First-principles data

## C11H16N4O2S (P-1)
r2SCAN+rVV10 shifted to the HSE06 gap results
E_onset (direct absorption, α = 1/μm): 4.12 eV
calculated E_onset − E_g: 0.00 eV
E_onset (direct absorption, α = 10/μm): 4.15 eV
coefficient of direct absorption for 589 nm light: 0.00 per μm
limiting efficiency of a 0.5-micrometre-thick solar cell based on the direct absorption spectrum: 0.0 %

## Ba2N2Te (C2/c)
r2SCAN+rVV10 results
CBM effective mass: 1.10 m0

## Ca3SnBr8 (R-3m)
r2SCAN+rVV10 results
⟨V_Bader⟩(Ca): 13.8 Å^3
⟨V_Bader⟩(Sn): 23.2 Å^3
⟨V_Bader⟩(Br): 40.4 Å^3

## AgCrSnSe2S2 (Imm2)
r²SCAN results
calculated bandgap: 0.48 eV

## La3YBi2 (P-4m2)
r2SCAN+rVV10 results
closest La–Y contact distance: 3.32 Å
closest La–Bi contact distance: 3.41 Å

## Zn2Ga8Al3 (Cmmm)
r²SCAN results
width of the photon-energy range with hyperbolic dispersion: 0.00 eV
average imaginary part of the interband relative permittivity (800–2500 nm): 92

## Zr6RuZn5 (Cmmm)
r²SCAN results
CIELAB lightness L*: 80
CIE a*: -2
b* value: 4
CIELAB chroma C*: 4

## KCuMnSe3 (P21/m)
r²SCAN results
worst-axis resistivity scaling figure of merit ρ_0 × λ: 321 ×10⁻¹⁶ Ω m²
degree of spin polarization of the current: 59 %